Calculated properties

* YRh$_{5}$ intermetallic in P6/mmm: r2SCAN (remark: not checked against measurements; the phonons aren't converged; the lattice has imaginary phonons at 295 K in one or more functionals) a-axis ρ₀λ figure of merit in the constant-mean-free-path approximation 8.62 ×10⁻¹⁶ Ω m², ρλ along the c axis at constant λ 5.46 ×10⁻¹⁶ Ω m², ρλ averaged over directions at constant λ 7.23 ×10⁻¹⁶ Ω m²
* LaIrP in I41md, r2SCAN structure: r2SCAN a-axis ρ₀λ figure of merit in the constant-mean-free-path approximation 17.6 ×10⁻¹⁶ Ω m², ρλ along the c axis at constant λ 24.5 ×10⁻¹⁶ Ω m², ρ·λ (constant-MFP model, with ρ taken as 3/Tr σ) 19.5 ×10⁻¹⁶ Ω m²
* scandium palladium silicide Sc$_{5}$Pd$_{4}$Si$_{6}$ in Immm, r²SCAN geometry, a < b < c setting: r2SCAN + SOC a-axis ρ₀λ figure of merit in the constant-mean-free-path approximation 23.8 ×10⁻¹⁶ Ω m², ρλ along the b axis at constant λ 42.7 ×10⁻¹⁶ Ω m², ρλ along the c axis at constant λ 63.5 ×10⁻¹⁶ Ω m², ρ·λ (constant-MFP model, with ρ taken as 3/Tr σ) 36.9 ×10⁻¹⁶ Ω m²
* D022 NbPd3 in I4/mmm, r2SCAN structure: r2SCAN a-axis ρ₀λ figure of merit in the constant-mean-free-path approximation 11.6 ×10⁻¹⁶ Ω m², ρλ along the c axis at constant λ 19.6 ×10⁻¹⁶ Ω m², ρ·λ (constant-MFP model, with ρ taken as 3/Tr σ) 13.4 ×10⁻¹⁶ Ω m²
* iridium tin boride Ir$_{6}$Sn$_{5}$B$_{2}$ in P$\bar{6}$2m, r2SCAN-optimized geometry: LAK a-axis ρ₀λ figure of merit in the constant-mean-free-path approximation 40.3 ×10⁻¹⁶ Ω m², ρλ along the c axis at constant λ 18.9 ×10⁻¹⁶ Ω m², ρ·λ (constant-MFP model, with ρ taken as 3/Tr σ) 29.3 ×10⁻¹⁶ Ω m²
* barium copper antimonide BaCu$_{2}$Sb$_{2}$ in P4/nmm, r2SCAN-optimized geometry: r2SCAN + SOC a-axis ρ₀λ figure of merit in the constant-mean-free-path approximation 15.4 ×10⁻¹⁶ Ω m², ρλ along the c axis at constant λ 72.0 ×10⁻¹⁶ Ω m², ρ·λ (constant-MFP model, with ρ taken as 3/Tr σ) 20.8 ×10⁻¹⁶ Ω m²
* skutterudite-type NiSb$_{3}$, r2SCAN-optimized geometry: PBEsol ρ₀ × λ, isotropic constant electron mean free path 17.3 ×10⁻¹⁶ Ω m²
* ZrAuGa intermetallic in P$\bar{6}$m2, r2SCAN-optimized geometry: r2SCAN a-axis ρ₀λ figure of merit in the constant-mean-free-path approximation 41.8 ×10⁻¹⁶ Ω m², ρλ along the c axis at constant λ 37.0 ×10⁻¹⁶ Ω m², ρ·λ (constant-MFP model, with ρ taken as 3/Tr σ) 40.1 ×10⁻¹⁶ Ω m²
* NiPdTe in Pnma, r2SCAN structure, axes b < c < a: PBEsol a-axis ρ₀λ figure of merit in the constant-mean-free-path approximation 22.6 ×10⁻¹⁶ Ω m², ρλ along the b axis at constant λ 12.3 ×10⁻¹⁶ Ω m², ρλ along the c axis at constant λ 17.8 ×10⁻¹⁶ Ω m², ρ·λ (constant-MFP model, with ρ taken as 3/Tr σ) 16.5 ×10⁻¹⁶ Ω m²
* Al$_{8}$Mo$_{3}$ intermetallic in C2/m, at the r2SCAN equilibrium geometry, lattice constants ordered b < a < c: r2SCAN + SOC (remark: its Fermi surface is small, so slight doping could change this greatly; it has a gap, or nearly one, in some functional, so may be no metal) ρ·λ (constant-MFP model, with ρ taken as 3/Tr σ) 456 ×10⁻¹⁶ Ω m²
* Cu2Al3 in P-3m1, r2SCAN structure: HSE06 a-axis ρ₀λ figure of merit in the constant-mean-free-path approximation 13.1 ×10⁻¹⁶ Ω m², ρλ along the c axis at constant λ 15.0 ×10⁻¹⁶ Ω m², ρ·λ (constant-MFP model, with ρ taken as 3/Tr σ) 13.7 ×10⁻¹⁶ Ω m²
* LiIrAl2 in Fm-3m: PBEsol (remark: not checked against measurements) ρ₀ × λ, isotropic constant electron mean free path 8.42 ×10⁻¹⁶ Ω m²
* L12 ScGa$_{3}$ in Pm$\bar{3}$m, r2SCAN-optimized geometry: LAK ρ₀ × λ, isotropic constant electron mean free path 9.78 ×10⁻¹⁶ Ω m²
* yttrium nickel boride YNiB$_{4}$ in I4/mmm, r2SCAN-optimized geometry: r2SCAN + SOC a-axis ρ₀λ figure of merit in the constant-mean-free-path approximation 23.4 ×10⁻¹⁶ Ω m², ρλ along the c axis at constant λ 21.5 ×10⁻¹⁶ Ω m², ρ·λ (constant-MFP model, with ρ taken as 3/Tr σ) 22.7 ×10⁻¹⁶ Ω m²
* hafnium osmium germanide HfOsGe in P$\bar{6}$2m, r2SCAN-optimized geometry: PBEsol a-axis ρ₀λ figure of merit in the constant-mean-free-path approximation 38.1 ×10⁻¹⁶ Ω m², ρλ along the c axis at constant λ 7.33 ×10⁻¹⁶ Ω m², ρ·λ (constant-MFP model, with ρ taken as 3/Tr σ) 15.9 ×10⁻¹⁶ Ω m²
* CaCo2Si2 in I4/mmm, r2SCAN structure: r2SCAN a-axis ρ₀λ figure of merit in the constant-mean-free-path approximation 18.8 ×10⁻¹⁶ Ω m², ρλ along the c axis at constant λ 12.7 ×10⁻¹⁶ Ω m², ρ·λ (constant-MFP model, with ρ taken as 3/Tr σ) 16.2 ×10⁻¹⁶ Ω m²
* WCoP in Pnma, r2SCAN structure, axes b < a < c: PBEsol a-axis ρ₀λ figure of merit in the constant-mean-free-path approximation 40.4 ×10⁻¹⁶ Ω m², ρλ along the b axis at constant λ 14.7 ×10⁻¹⁶ Ω m², ρλ along the c axis at constant λ 19.9 ×10⁻¹⁶ Ω m², ρ·λ (constant-MFP model, with ρ taken as 3/Tr σ) 20.9 ×10⁻¹⁶ Ω m²
* ZrRuSi in P-62m, r2SCAN structure: r2SCAN a-axis ρ₀λ figure of merit in the constant-mean-free-path approximation 41.3 ×10⁻¹⁶ Ω m², ρλ along the c axis at constant λ 6.71 ×10⁻¹⁶ Ω m², ρ·λ (constant-MFP model, with ρ taken as 3/Tr σ) 15.2 ×10⁻¹⁶ Ω m²
* rhodium telluride RhTe$_{2}$ in Pa$\bar{3}$, r2SCAN-optimized geometry: HSE06 ρ₀ × λ, isotropic constant electron mean free path 15.3 ×10⁻¹⁶ Ω m²
* lanthanum zirconium antimonide La$_{3}$ZrSb$_{5}$ in P6$_{3}$/mcm, r2SCAN-optimized geometry: PBEsol (remark: without dispersion, so weakly bound layers or chains may lie too far apart) a-axis ρ₀λ figure of merit in the constant-mean-free-path approximation 60.4 ×10⁻¹⁶ Ω m², ρλ along the c axis at constant λ 18.7 ×10⁻¹⁶ Ω m², ρ·λ (constant-MFP model, with ρ taken as 3/Tr σ) 34.6 ×10⁻¹⁶ Ω m²
* LaPd$_{2}$Al$_{2}$ intermetallic in P4/nmm, r2SCAN-optimized geometry: r2SCAN + SOC a-axis ρ₀λ figure of merit in the constant-mean-free-path approximation 9.95 ×10⁻¹⁶ Ω m², ρλ along the c axis at constant λ 36.8 ×10⁻¹⁶ Ω m², ρ·λ (constant-MFP model, with ρ taken as 3/Tr σ) 13.1 ×10⁻¹⁶ Ω m²
* zirconium arsenide ZrAs$_{2}$ in Pnma, at the r2SCAN equilibrium geometry, lattice constants ordered b < a < c: r2SCAN a-axis ρ₀λ figure of merit in the constant-mean-free-path approximation 49.4 ×10⁻¹⁶ Ω m², ρλ along the b axis at constant λ 71.3 ×10⁻¹⁶ Ω m², ρλ along the c axis at constant λ 152 ×10⁻¹⁶ Ω m², ρ·λ (constant-MFP model, with ρ taken as 3/Tr σ) 73.4 ×10⁻¹⁶ Ω m²
* LaMgRh in Pnma, r2SCAN structure, axes b < a < c: HSE06 a-axis ρ₀λ figure of merit in the constant-mean-free-path approximation 30.0 ×10⁻¹⁶ Ω m², ρλ along the b axis at constant λ 18.4 ×10⁻¹⁶ Ω m², ρλ along the c axis at constant λ 43.0 ×10⁻¹⁶ Ω m², ρ·λ (constant-MFP model, with ρ taken as 3/Tr σ) 27.0 ×10⁻¹⁶ Ω m²
* Nb$_{2}$AlC MAX phase, r2SCAN-optimized geometry: LAK a-axis ρ₀λ figure of merit in the constant-mean-free-path approximation 10.0 ×10⁻¹⁶ Ω m², ρλ along the c axis at constant λ 43.5 ×10⁻¹⁶ Ω m², ρ·λ (constant-MFP model, with ρ taken as 3/Tr σ) 13.5 ×10⁻¹⁶ Ω m²
* strontium zinc germanide SrZn$_{2}$Ge$_{2}$ in I4/mmm, r2SCAN-optimized geometry: r2SCAN + SOC a-axis ρ₀λ figure of merit in the constant-mean-free-path approximation 27.3 ×10⁻¹⁶ Ω m², ρλ along the c axis at constant λ 39.5 ×10⁻¹⁶ Ω m², ρ·λ (constant-MFP model, with ρ taken as 3/Tr σ) 30.5 ×10⁻¹⁶ Ω m²
* B2 YAu, r2SCAN-optimized geometry: HSE06 ρ₀ × λ, isotropic constant electron mean free path 12.0 ×10⁻¹⁶ Ω m²
* ZrNiAl-type LaPdSn, r2SCAN-optimized geometry: r2SCAN + SOC a-axis ρ₀λ figure of merit in the constant-mean-free-path approximation 75.4 ×10⁻¹⁶ Ω m², ρλ along the c axis at constant λ 25.6 ×10⁻¹⁶ Ω m², ρ·λ (constant-MFP model, with ρ taken as 3/Tr σ) 45.7 ×10⁻¹⁶ Ω m²
* La$_{2}$Sn$_{5}$ intermetallic in Cmmm, after r2SCAN structural relaxation, unit cell with a < c < b: HSE06 a-axis ρ₀λ figure of merit in the constant-mean-free-path approximation 21.1 ×10⁻¹⁶ Ω m², ρλ along the b axis at constant λ 43.0 ×10⁻¹⁶ Ω m², ρλ along the c axis at constant λ 23.9 ×10⁻¹⁶ Ω m², ρ·λ (constant-MFP model, with ρ taken as 3/Tr σ) 26.7 ×10⁻¹⁶ Ω m²
* CaZnSn intermetallic in P6$_{3}$mc, r2SCAN-optimized geometry: r2SCAN a-axis ρ₀λ figure of merit in the constant-mean-free-path approximation 87.4 ×10⁻¹⁶ Ω m², ρλ along the c axis at constant λ 159 ×10⁻¹⁶ Ω m², ρ·λ (constant-MFP model, with ρ taken as 3/Tr σ) 103 ×10⁻¹⁶ Ω m²
* La2Te5 in Cmcm, r2SCAN structure, axes a < c < b: HSE06 (remark: without dispersion, so weakly bound layers or chains may lie too far apart) a-axis ρ₀λ figure of merit in the constant-mean-free-path approximation 16.5 ×10⁻¹⁶ Ω m², ρλ along the b axis at constant λ 158000 ×10⁻¹⁶ Ω m², ρλ along the c axis at constant λ 16.5 ×10⁻¹⁶ Ω m², ρ·λ (constant-MFP model, with ρ taken as 3/Tr σ) 24.8 ×10⁻¹⁶ Ω m²
* rocksalt ZrC in Fm$\bar{3}$m, r2SCAN-optimized geometry: HSE06 ρ₀ × λ, isotropic constant electron mean free path 32.4 ×10⁻¹⁶ Ω m²
* potarite (PdHg) in P4/mmm, r2SCAN structure: r2SCAN + SOC a-axis ρ₀λ figure of merit in the constant-mean-free-path approximation 15.6 ×10⁻¹⁶ Ω m², ρλ along the c axis at constant λ 9.38 ×10⁻¹⁶ Ω m², ρ·λ (constant-MFP model, with ρ taken as 3/Tr σ) 12.8 ×10⁻¹⁶ Ω m²